{"formula": "RuMn₂C₆N₆", "sg": "P3̄1m", "case": "neutral interstitial hydrogen atom (Hᵢ), periodic cell with 30 atoms", "xc": "r2SCAN meta-GGA", "total magnetization of the cell [μB]": 1, "maximum local spin moment [μB]": 4.401}
{"formula": "HfS₃", "sg": "P2₁/m", "case": "sulfur-site antimony (Sb_{S}) (site 3 of 3), sublattice concentration 1/24", "xc": "rVV10", "remark": "doubtful: the moment doesn't fit the electron count, so bands are partly filled on this k-mesh", "total magnetization of the cell [μB]": 0.556, "maximum local spin moment [μB]": 0.153}
{"formula": "α-WO₃", "sg": "P4/nmm", "case": "tungsten-site lutetium (Lu_{W}), sublattice concentration 1/8", "xc": "PBEsol+SOC", "remark": "doubtful: the moment doesn't fit the electron count, so bands are partly filled on this k-mesh", "total magnetization of the cell [μB]": 2.071, "maximum local spin moment [μB]": 0.916, "maximum on-site orbital magnetic moment (absolute value) [μB]": 0.013}
{"formula": "GaRuF₆", "sg": "R3̄", "case": "neutral missing ruthenium atom (V_{Ru}), periodic cell with 32 atoms", "xc": "HLE17", "total magnetization of the cell [μB]": 5.992, "maximum local spin moment [μB]": 1.620}
{"formula": "Hg₂Cd₃S₄Te", "sg": "Imm2", "case": "neutral tellurium-on-mercury antisite (Te_{Hg}) (next to 4 S), periodic cell with 30 atoms", "xc": "r2SCAN meta-GGA", "total magnetization of the cell [μB]": 2, "maximum local spin moment [μB]": 0.690}
{"formula": "Zn₅HgS₆", "sg": "P3m1", "case": "sulfur-site bismuth (Bi_{S}) (site 5 of 6), sublattice concentration 1/24", "xc": "DFT (PBEsol)", "remark": "doubtful: the moment doesn't fit the electron count, so bands are partly filled on this k-mesh", "total magnetization of the cell [μB]": 0.556, "maximum local spin moment [μB]": 0.124}
{"formula": "Bi₂Si₃O₉", "sg": "P6₃/m", "case": "silicon-site iron (Fe_{Si}), sublattice concentration 1/6", "xc": "vdW-DF2", "total magnetization of the cell [μB]": 3.999, "maximum local spin moment [μB]": 2.992}
{"formula": "Zn₆CdS₇", "sg": "C2", "case": "zinc-site antimony (Sb_{Zn}) (site 3 of 3), sublattice concentration 1/12", "xc": "DFT (PBEsol)", "remark": "doubtful", "total magnetization of the cell [μB]": 0.500, "maximum local spin moment [μB]": 0.146}
{"formula": "Cs2GeAs2", "sg": "Ibam", "case": "neutral Cs vacancy, 30-atom cell", "xc": "WC", "remark": "doubtful", "total magnetization of the cell [μB]": 0.465, "maximum local spin moment [μB]": 0.094}
{"formula": "half-Heusler IrZrAs", "case": "iridium-site iron (Fe_{Ir}), sublattice concentration 1/8", "xc": "PBEsol+U", "total magnetization of the cell [μB]": 1.073, "maximum local spin moment [μB]": 2.050}
{"formula": "Sn₂Sr₆O", "sg": "P2₁/c", "case": "neutral strontium-on-tin antisite (Sr_{Sn}), periodic cell with 36 atoms", "xc": "DFT (PBEsol)", "remark": "doubtful: the moment doesn't fit the electron count, so bands are partly filled on this k-mesh", "total magnetization of the cell [μB]": 2.984, "maximum local spin moment [μB]": 0.414}
{"formula": "Mo₂SSe₂Te", "sg": "P3m1", "case": "tellurium-site bismuth (Bi_{Te}), sublattice concentration 1/4", "xc": "TASK", "remark": "doubtful: the moment doesn't fit the electron count, so bands are partly filled on this k-mesh", "total magnetization of the cell [μB]": 0.750, "maximum local spin moment [μB]": 0.128}
{"formula": "CdSiP₂", "sg": "I4̄2d", "case": "cadmium-site iron (Fe_{Cd}), sublattice concentration 1/10", "xc": "r2SCAN+rVV10", "total magnetization of the cell [μB]": 4, "maximum local spin moment [μB]": 3.270}
{"formula": "brownmillerite In₂Ba₂O₅", "case": "oxygen-site phosphorus (P_{O}) (site 2 of 3), sublattice concentration 1/20", "xc": "r2SCAN+rVV10", "total magnetization of the cell [μB]": 1, "maximum local spin moment [μB]": 0.468}
{"formula": "chalcopyrite CdGeAs2", "sg": "I-42d", "case": "Cr substituting for Ge, 25% Cr", "xc": "TASK", "total magnetization of the cell [μB]": 2, "maximum local spin moment [μB]": 2.929}
{"formula": "PtS2", "case": "Fe substituting for Pt in a sheet, 25% Fe", "xc": "HSEsol", "total magnetization of the cell [μB]": 2.001, "maximum local spin moment [μB]": 2.529}